We ran r²SCAN+rVV10 on a 3-atom Au cluster on TiN(111), with a full layer of NH in the places of the next N (lowest flat-lying form) (remark: an idealized termination) and found that its closest Au···Au contact within the cluster is 2.54 Å, its distance to the nearest surface H atom is 2.30 Å, its cluster net charge from Bader analysis is -0.66 e, its ms of the cluster (Hirshfeld, net) is 0.0 μ_B and its adhesion energy relative to the free cluster frozen in its supported geometry (positive = bound) is 3.04 eV.
When a 6-atom Au cluster on Ru(0001), with a full layer of H in fcc hollows (lowest-energy structure lying parallel to the surface) is calculated with r²SCAN+rVV10, the closest Au···Au contact within the cluster is 2.70 Å, the distance to the nearest surface H atom is 2.02 Å, the cluster net charge from Bader analysis is -0.37 e, the ms of the cluster (Hirshfeld, net) is 0.0 μ_B and the adhesion energy relative to the free cluster frozen in its supported geometry (positive = bound) is 4.80 eV.
We ran r²SCAN+rVV10 on an adsorbed gold cluster of 5 atoms on single-layer WS2 (lowest-energy structure lying parallel to the surface) (remark: the flat form isn't level) and found that its closest Au···Au contact within the cluster is 2.63 Å, its distance to the nearest surface S atom is 2.44 Å, its cluster net charge from Bader analysis is 0.02 e, its ms of the cluster (Hirshfeld, net) is 0.8 μ_B and its adhesion energy relative to the free cluster frozen in its supported geometry (positive = bound) is 2.16 eV.
We ran r²SCAN+rVV10 on a 4-atom gold nucleus on the clean TaC(100) surface (most stable 3D or vertical isomer) and found that its closest Au···Au contact within the cluster is 2.63 Å, its distance to the nearest surface C atom is 2.17 Å, its cluster net charge from Bader analysis is -0.98 e, its ms of the cluster (Hirshfeld, net) is 0.0 μ_B and its adhesion energy relative to the free cluster frozen in its supported geometry (positive = bound) is 6.71 eV.
When a 5-atom Au cluster on Cu(111) (lowest flat-lying form) is calculated with r²SCAN+rVV10, the closest Au···Au contact within the cluster is 2.76 Å, the distance to the nearest surface Cu atom is 2.51 Å, the cluster net charge from Bader analysis is -1.11 e, the ms of the cluster (Hirshfeld, net) is 0.0 μ_B and the adhesion energy relative to the free cluster frozen in its supported geometry (positive = bound) is 9.33 eV.
When a 6-atom Au cluster on bare monoclinic HfO2(-111) (lowest heaped or upright form) is calculated with r²SCAN+rVV10, the closest Au···Au contact within the cluster is 2.51 Å, the distance to the nearest surface O atom is 2.07 Å, the cluster net charge from Bader analysis is -0.30 e, the ms of the cluster (Hirshfeld, net) is 0.0 μ_B and the adhesion energy relative to the free cluster frozen in its supported geometry (positive = bound) is 5.57 eV.
We ran r²SCAN+rVV10 on Au 3-mer on clean Ge(100) reconstructed p(2×2) with buckled dimers (most stable 3D or vertical isomer) (remark: may include a change of the surface itself; an atom lies within the surface) and found that its closest Au···Au contact within the cluster is 2.63 Å, its distance to the nearest surface Ge atom is 2.41 Å, its cluster net charge from Bader analysis is -0.71 e, its ms of the cluster (Hirshfeld, net) is 0.0 μ_B and its adhesion energy relative to the free cluster frozen in its supported geometry (positive = bound) is 5.35 eV.
We ran RPBE on Au2 cluster on Co(0001) (most stable 3D or vertical isomer) and found that its closest Au···Au contact within the cluster is 2.57 Å, its distance to the nearest surface Co atom is 2.59 Å, its cluster net charge from Bader analysis is -0.44 e, its ms of the cluster (Hirshfeld, net) is 0.1 μ_B and its adhesion energy relative to the free cluster frozen in its supported geometry (positive = bound) is 1.99 eV.
We ran r²SCAN+rVV10 on a 5-atom gold nucleus on the clean GaN(10-10) surface (most stable 3D or vertical isomer) and found that its closest Au···Au contact within the cluster is 2.56 Å, its distance to the nearest surface N atom is 2.07 Å, its cluster net charge from Bader analysis is -0.32 e, its ms of the cluster (Hirshfeld, net) is 0.5 μ_B and its adhesion energy relative to the free cluster frozen in its supported geometry (positive = bound) is 7.28 eV.
We ran PBEsol on a 5-atom Au cluster on θ-TaN(0001) terminated by one monolayer of NH in the next N positions (most stable 3D or vertical isomer) (remark: an idealized termination) and found that its closest Au···Au contact within the cluster is 2.60 Å, its distance to the nearest surface N atom is 2.16 Å, its cluster net charge from Bader analysis is -0.40 e, its ms of the cluster (Hirshfeld, net) is 0.0 μ_B and its adhesion energy relative to the free cluster frozen in its supported geometry (positive = bound) is 1.43 eV.
We ran r²SCAN+rVV10 on Au_6 on fully CH3-terminated Si(111) (one CH3 on each top Si atom) (lowest-energy structure lying parallel to the surface) and found that its closest Au···Au contact within the cluster is 2.59 Å, its distance to the nearest surface H atom is 2.78 Å, its cluster net charge from Bader analysis is -0.01 e, its ms of the cluster (Hirshfeld, net) is 0.0 μ_B and its adhesion energy relative to the free cluster frozen in its supported geometry (positive = bound) is 1.03 eV.
When a 4-atom Au cluster on monolayer MoS2 (lowest heaped or upright form) is calculated with r²SCAN+rVV10, the closest Au···Au contact within the cluster is 2.52 Å, the distance to the nearest surface S atom is 2.25 Å, the cluster net charge from Bader analysis is -0.08 e, the ms of the cluster (Hirshfeld, net) is 0.0 μ_B and the adhesion energy relative to the free cluster frozen in its supported geometry (positive = bound) is 2.72 eV.
We ran r²SCAN+rVV10 on a 2-atom gold nucleus on the clean AlN(10-10) surface (lowest-energy structure lying parallel to the surface) and found that its closest Au···Au contact within the cluster is 2.56 Å, its distance to the nearest surface N atom is 2.14 Å, its cluster net charge from Bader analysis is -0.54 e, its ms of the cluster (Hirshfeld, net) is 0.0 μ_B and its adhesion energy relative to the free cluster frozen in its supported geometry (positive = bound) is 3.66 eV.
We ran r²SCAN+rVV10 on a 3-atom gold nucleus on the clean TiC(100) surface (most stable 3D or vertical isomer) and found that its closest Au···Au contact within the cluster is 2.61 Å, its distance to the nearest surface C atom is 2.06 Å, its cluster net charge from Bader analysis is -0.34 e, its ms of the cluster (Hirshfeld, net) is 0.0 μ_B and its adhesion energy relative to the free cluster frozen in its supported geometry (positive = bound) is 5.28 eV.
We ran PBEsol on a cluster of 4 Au atoms on the clean β-Mo2N(001) surface (lowest-energy structure lying parallel to the surface) and found that its closest Au···Au contact within the cluster is 2.73 Å, its distance to the nearest surface N atom is 2.54 Å, its cluster net charge from Bader analysis is -1.74 e, its ms of the cluster (Hirshfeld, net) is 0.0 μ_B and its adhesion energy relative to the free cluster frozen in its supported geometry (positive = bound) is 10.41 eV.
When Au_5/WC(0001)-W (clean surface, W-terminated) (lowest-energy structure lying parallel to the surface) is calculated with r²SCAN+rVV10, the closest Au···Au contact within the cluster is 2.85 Å, the distance to the nearest surface W atom is 2.68 Å, the cluster net charge from Bader analysis is -2.51 e, the ms of the cluster (Hirshfeld, net) is 0.0 μ_B and the adhesion energy relative to the free cluster frozen in its supported geometry (positive = bound) is 12.64 eV.
We ran r²SCAN+rVV10 on a 3-atom gold nucleus on the clean MgO(100) surface (lowest-energy structure lying parallel to the surface) (remark: the program warned about an electronic state; the flat form isn't level) and found that its closest Au···Au contact within the cluster is 2.58 Å, its distance to the nearest surface O atom is 2.34 Å, its cluster net charge from Bader analysis is -0.50 e, its ms of the cluster (Hirshfeld, net) is 0.8 μ_B and its adhesion energy relative to the free cluster frozen in its supported geometry (positive = bound) is 2.28 eV.
When Au5 cluster on Pt(111) (lowest-energy structure lying parallel to the surface) is calculated with r²SCAN+rVV10 (remark: the program warned about an electronic state), the closest Au···Au contact within the cluster is 2.76 Å, the distance to the nearest surface Pt atom is 2.69 Å, the cluster net charge from Bader analysis is 0.02 e, the ms of the cluster (Hirshfeld, net) is 0.0 μ_B and the adhesion energy relative to the free cluster frozen in its supported geometry (positive = bound) is 9.14 eV.
We ran r²SCAN+rVV10 on a 4-atom gold nucleus on the clean ZrN(100) surface (most stable 3D or vertical isomer) (remark: the program warned about an electronic state) and found that its closest Au···Au contact within the cluster is 2.70 Å, its distance to the nearest surface Zr atom is 2.73 Å, its cluster net charge from Bader analysis is -2.21 e, its ms of the cluster (Hirshfeld, net) is 0.0 μ_B and its adhesion energy relative to the free cluster frozen in its supported geometry (positive = bound) is 7.84 eV.
We ran r²SCAN+rVV10 on a 4-atom Au cluster on bare β-Si3N4(0001) (lowest heaped or upright form) (remark: the surface is metastable, as it has a lower form) and found that its closest Au···Au contact within the cluster is 2.53 Å, its distance to the nearest surface N atom is 2.07 Å, its cluster net charge from Bader analysis is -0.73 e, its ms of the cluster (Hirshfeld, net) is 1.0 μ_B and its adhesion energy relative to the free cluster frozen in its supported geometry (positive = bound) is 7.91 eV.